Computed values

altaite (PbTe), (111) face, terminated by a half-occupied layer of Pb over Te by r²SCAN+rVV10 => tensile surface stress averaged over directions 0.2 N/m
MgPt5Ge (P4/mmm), (001) surface, ending in half a plane of Ge over 2 Pt by r2SCAN => tensile surface stress averaged over directions 0.6 N/m
hexagonal TbAuIn (P-62m), (10-10) face, terminated by a half-occupied layer of TbAuIn over In by r2SCAN => tensile surface stress averaged over directions 1.1 N/m
orthorhombic Er₂Ni₂In (Cmmm), (110) face, terminated by Er over Ni by r2SCAN => tensile surface stress averaged over directions 1.4 N/m
triclinic Fe₂B₂O₅ (P-1), (10-2) face, terminated by O over O and Fe₂B₂O by r²SCAN+U => tensile surface stress averaged over directions 0.4 N/m
tetragonal YCo₂Ge₂ (I4/mmm), (103) face, terminated by Co over Ge by r2SCAN => tensile surface stress averaged over directions 0.4 N/m
trigonal SrMgAu₂Ga₂ (P-3m1), (0001) face, terminated by a half-occupied layer of Sr over Ga by r2SCAN => tensile surface stress averaged over directions 0.0 N/m
tetragonal HfAl₂Ge (I4/mmm), (101) face, terminated by a half-occupied layer of Ge over Al by r2SCAN => tensile surface stress averaged over directions 1.3 N/m
tetragonal LaCoSi₃ (I4mm), (100) face, terminated by LaCoSi₃ over LaCoSi₃ by r2SCAN => tensile surface stress averaged over directions 2.1 N/m
ThCr2Si2-type PuCo₂Si₂, (103) face, terminated by Co over Si by r2SCAN => tensile surface stress averaged over directions -0.8 N/m
tetragonal Ba₃GeO (I4/mcm), (101) face, terminated by a half-occupied layer of BaGe over Ba by r²SCAN+rVV10 => tensile surface stress averaged over directions 0.5 N/m
triclinic Sm(IO₃)₃·2H₂O (P-1), (010) face, terminated by a half-occupied layer of O over a half-occupied layer of H, O, 2 H, a half-occupied layer of O and IO by r²SCAN+rVV10 (remark: 4f levels left out) => tensile surface stress averaged over directions -0.2 N/m
orthorhombic Co₂P, (100) face, terminated by Co over Co, P, P, Co, Co and Co by r2SCAN => tensile surface stress averaged over directions -0.9 N/m
AgB4O6F (C2), (001) surface, ending in O over BO by r2SCAN => tensile surface stress averaged over directions 0.2 N/m
monoclinic Cs₂Nb₃O₅Cl₇ (C2/c), (100) face, terminated by Cs over 3 Cl by r²SCAN+rVV10 => tensile surface stress averaged over directions -0.1 N/m
half-Heusler TaCoSn, (100) face, terminated by a half-occupied layer of Co over TaSn by r2SCAN => tensile surface stress averaged over directions 2.7 N/m
rock-salt DyP, (111) face, terminated by a half-occupied layer of Dy over P by r2SCAN => tensile surface stress averaged over directions -0.9 N/m
tetragonal CrMnAs (P4/nmm), (100) face, terminated by CrMnAs over CrMnAs by r2SCAN => tensile surface stress averaged over directions 0.9 N/m
triclinic C₂₀H₂₄N₂O₁₄Rb₂ (P-1), (001) face, terminated by H over HO₂ by r²SCAN+rVV10 => tensile surface stress averaged over directions 0.3 N/m
monoclinic Ni₅Ge (C2/m), (11-2) face, terminated by Ni₅Ge over Ni₅Ge by r2SCAN => tensile surface stress averaged over directions 2.9 N/m
monoclinic TbNbO₄ (C2/c), (110) face, terminated by TbO over O by r2SCAN (remark: 4f levels left out) => tensile surface stress averaged over directions 1.4 N/m
B11 ZrAg (P4/nmm), (100) face, terminated by ZrAg over ZrAg by r2SCAN => tensile surface stress averaged over directions 2.1 N/m
trigonal ErAl₂Ge₂ (P-3m1), (10-12) face, terminated by Ge over Al by r2SCAN => tensile surface stress averaged over directions 3.3 N/m
orthorhombic Sm₃Os (Pnma), (001) face, terminated by Os over Sm by r2SCAN => tensile surface stress averaged over directions -0.4 N/m
orthorhombic BaBiO₂I (Cmcm), (130) face, terminated by BaBiO₂I over BaBiO₂I by r2SCAN => tensile surface stress averaged over directions 0.3 N/m
δ-Ti₃Hg, (111) face, terminated by Ti₃Hg over Ti₃Hg by r2SCAN => tensile surface stress averaged over directions 0.9 N/m
orthorhombic BaPdSb₂ (Cmcm), (131) face, terminated by Pd over Sb by r²SCAN+rVV10 => tensile surface stress averaged over directions 0.6 N/m
trigonal Sr₃Mg₂In (P-3m1), (0001) face, terminated by a half-occupied layer of Mg over Sr and Mg by r2SCAN => tensile surface stress averaged over directions 0.7 N/m
rhombohedral BaCu₂Ga (R-3m), (0001) face, terminated by a half-occupied layer of Ba over Cu by r2SCAN => tensile surface stress averaged over directions 0.4 N/m
rhombohedral Hf₅S₈ (R-3m), (0001) face, terminated by a half-occupied layer of Hf over 4 S by r2SCAN => tensile surface stress averaged over directions -0.7 N/m
orthorhombic SmPdAl (Pnma), (100) face, terminated by Sm over Al by r2SCAN => tensile surface stress averaged over directions 1.4 N/m
tetragonal NdOs₄B₄ (P4₂/n), (001) face, terminated by Os₂B₂ over Nd by r2SCAN => tensile surface stress averaged over directions 2.7 N/m